When Mg6SnS4Te3 in Immm is calculated with DFT (PBEsol), the first-shell Mg bond distance (max.) is 2.969 Å.